Calculated properties

r2SCAN shifted to the HSE06 gap predicts that RaLaMgRuO6 (I-4) has a refractive index at long wavelengths of 2.31, an electronic permittivity of 5.35, a refractive index at 589 nm of 2.47, a birefringence at long wavelengths of 0.020, a birefringence at 589 nm of 0.042 and an onset of direct absorption at 1 per μm of 2.71 eV.
r2SCAN+rVV10 shifted to the HSE06 gap gives InGaSn2S5 (Cmc21) a refractive index at long wavelengths of 3.02, an electronic permittivity of 9.11, a refractive index at 589 nm of 3.69, a birefringence at long wavelengths of 0.165, a birefringence at 589 nm of 0.739 and an onset of direct absorption at 1 per μm of 2.01 eV.
r2SCAN shifted to the HSE06 gap gives Rb2Na2OsO6 (C2/m) a refractive index at long wavelengths of 2.11, an electronic permittivity of 4.44, a refractive index at 589 nm of 2.31, a birefringence at long wavelengths of 0.040, a birefringence at 589 nm of 0.066 and an onset of direct absorption at 1 per μm of 2.81 eV.
r2SCAN shifted to the HSE06 gap predicts that lithium ytterbium tetraphosphate (LiYbP4O12) (C2/c) has a refractive index at long wavelengths of 1.55, an electronic permittivity of 2.39, a refractive index at 589 nm of 1.56, a birefringence at long wavelengths of 0.028, a birefringence at 589 nm of 0.029 and a Abbe number of 100.
r2SCAN+rVV10 shifted to the HSE06 gap gives C28H8F10S4 (P-1) a refractive index at long wavelengths of 2.19, an electronic permittivity of 4.78, a birefringence at long wavelengths of 1.224, a birefringence at 589 nm of 3.504, an onset of direct absorption at 1 per μm of 1.94 eV and a calculated onset above band gap of 0.09 eV.
r2SCAN+rVV10 shifted to the HSE06 gap predicts that BAsO3 (P-1) has a refractive index at long wavelengths of 1.80, an electronic permittivity of 3.25, a refractive index at 589 nm of 1.83, a birefringence at long wavelengths of 0.121, a birefringence at 589 nm of 0.129 and a Abbe number of 40.
r2SCAN+rVV10 shifted to the HSE06 gap gives Cs2BiGaBr6 (I4/m) a refractive index at long wavelengths of 2.46, an electronic permittivity of 6.04, a refractive index at 589 nm of 2.99, a birefringence at long wavelengths of 0.062, a birefringence at 589 nm of 0.109 and an onset of direct absorption at 1 per μm of 1.15 eV.
r2SCAN shifted to the HSE06 gap predicts that AgTaWO6 (R3) has a refractive index at long wavelengths of 2.29, an electronic permittivity of 5.25, a refractive index at 589 nm of 2.40, a birefringence at long wavelengths of 0.085, a birefringence at 589 nm of 0.099 and a Abbe number of 16.
r2SCAN shifted to the HSE06 gap + SOC predicts that Na3LiAt4 (Cmmm) has a refractive index at long wavelengths of 2.07, an electronic permittivity of 4.28, a refractive index at 589 nm of 2.20, a birefringence at long wavelengths of 0.001, a birefringence at 589 nm of 0.001 and an onset of direct absorption at 1 per μm of 2.58 eV.
r2SCAN+rVV10 shifted to the HSE06 gap gives Tl3MgIn3Br8 (R-3m) a refractive index at long wavelengths of 2.14, an electronic permittivity of 4.60, a refractive index at 589 nm of 2.30, a birefringence at long wavelengths of 0.004, a birefringence at 589 nm of 0.005 and an onset of direct absorption at 1 per μm of 2.50 eV.
r2SCAN shifted to the HSE06 gap predicts that Ag3(PF6)Cl2 (C2/m) has a refractive index at long wavelengths of 1.69, an electronic permittivity of 2.86, a refractive index at 589 nm of 1.72, a birefringence at long wavelengths of 0.075, a birefringence at 589 nm of 0.082 and a Abbe number of 40.
r2SCAN shifted to the HSE06 gap predicts that orthorhombic barium metasilicate has a refractive index at long wavelengths of 1.67, an electronic permittivity of 2.79, a refractive index at 589 nm of 1.69, a birefringence at long wavelengths of 0.013, a birefringence at 589 nm of 0.013 and a Abbe number of 62. As measured, BaSiO3 (P212121) has a refractive index of 1.67.
r2SCAN+rVV10 shifted to the HSE06 gap predicts that Cs2SeS (P21/c) has a refractive index at long wavelengths of 1.99, an electronic permittivity of 3.96, a refractive index at 589 nm of 2.10, a birefringence at long wavelengths of 0.289, a birefringence at 589 nm of 0.403 and a Abbe number of 9.4.
r2SCAN+rVV10 shifted to the HSE06 gap gives K2CuCl3F (Amm2) a refractive index at long wavelengths of 1.64, an electronic permittivity of 2.68, a refractive index at 589 nm of 1.68, a birefringence at long wavelengths of 0.169, a birefringence at 589 nm of 0.211 and a Abbe number of 16.
r2SCAN+rVV10 shifted to the HSE06 gap predicts that CsCdIBr2 (P21/m) has a refractive index at long wavelengths of 1.86, an electronic permittivity of 3.47, a refractive index at 589 nm of 1.91, a birefringence at long wavelengths of 0.076, a birefringence at 589 nm of 0.090 and a Abbe number of 23.
r2SCAN shifted to the HSE06 gap predicts that Cs2PtHgH6 (P-3m1) has a refractive index at long wavelengths of 1.74, an electronic permittivity of 3.03, a refractive index at 589 nm of 1.80, a birefringence at long wavelengths of 0.037, a birefringence at 589 nm of 0.051 and a Abbe number of 18.
r2SCAN+rVV10 shifted to the HSE06 gap predicts that C11H13ON4Cl (P1) has a refractive index at long wavelengths of 1.77, an electronic permittivity of 3.13, a refractive index at 589 nm of 1.81, a birefringence at long wavelengths of 0.394, a birefringence at 589 nm of 0.451 and a Abbe number of 23.
r2SCAN+rVV10 shifted to the HSE06 gap gives cesium uranyl chloride (Cs2UO2Cl4) (C2/m) a refractive index at long wavelengths of 1.72, an electronic permittivity of 2.97, a refractive index at 589 nm of 1.75, a birefringence at long wavelengths of 0.021, a birefringence at 589 nm of 0.037 and a Abbe number of 34. Experimentally, it has a refractive index of 1.687 (at 589 nm, greatest principal value).
r2SCAN+rVV10 shifted to the HSE06 gap gives germanium phosphide (GeP) (Cmc21) a refractive index at long wavelengths of 3.22, an electronic permittivity of 10.3, a refractive index at 589 nm of 3.70, a birefringence at long wavelengths of 0.085, a birefringence at 589 nm of 0.113 and an onset of direct absorption at 1 per μm of 2.07 eV.
r2SCAN shifted to the HSE06 gap predicts that potassium hexafluorotitanate (K2TiF6) (Fm-3m) has a refractive index at long wavelengths of 1.49, an electronic permittivity of 2.21, a refractive index at 589 nm of 1.50, a Abbe number of 59, an onset of direct absorption at 1 per μm of 7.38 eV and a calculated onset above band gap of 0.09 eV. Experimentally, K2TiF6 (P-3m1) has a refractive index of 1.475 (at 589 nm).
r2SCAN shifted to the HSE06 gap gives La3CuGeS7 (P63) a refractive index at long wavelengths of 2.53, an electronic permittivity of 6.38, a refractive index at 589 nm of 2.68, a birefringence at long wavelengths of 0.073, a birefringence at 589 nm of 0.094 and a Abbe number of 12.
r2SCAN+U shifted to the HSE06 gap gives RbMn(SO4)2 (C2/m) a refractive index at long wavelengths of 1.67, an electronic permittivity of 2.80, a refractive index at 589 nm of 1.72, a birefringence at long wavelengths of 0.152, a birefringence at 589 nm of 0.204 and a Abbe number of 16.
r2SCAN shifted to the HSE06 gap predicts that NaTbP4O12 (P21/c) has a refractive index at long wavelengths of 1.60, an electronic permittivity of 2.56, a refractive index at 589 nm of 1.61, a birefringence at long wavelengths of 0.031, a birefringence at 589 nm of 0.032 and a Abbe number of 80.
r2SCAN shifted to the HSE06 gap predicts that CdSbO2I (P21/m) has a refractive index at long wavelengths of 2.30, an electronic permittivity of 5.30, a refractive index at 589 nm of 2.44, a birefringence at long wavelengths of 0.082, a birefringence at 589 nm of 0.131 and an onset of direct absorption at 1 per μm of 2.77 eV.